TiW₃(PO₄)₆ (space group P1) / r²SCAN+U / largest magnetic moment from the spin density integrated over an atomic sphere: 0.93 μ_B
C₁₄H₉BrO₃S (space group P2₁) / r²SCAN+rVV10 / average Bader volume of C: 10.0 Å3 / average Bader volume of H: 6.2 Å3 / average Bader volume of O: 15.1 Å3 / average Bader volume of S: 22.3 Å3 / average Bader volume of Br: 34.4 Å3
Sr₂IrAl (space group R3m) / r²SCAN+rVV10 / volume-normalized absorption cross section of a small nanosphere in water (400–700 nm): 24 μm²/μm³ / volume-normalized absorption cross section of a small nanosphere in water (700–1350 nm): 14 μm²/μm³
Ba₈Sb₅I (space group I4̄), Mössbauer signal from 121Sb nuclei / r²SCAN+rVV10 / site-averaged isomer shift δIS (rel. to InSb): 1.17 mm/s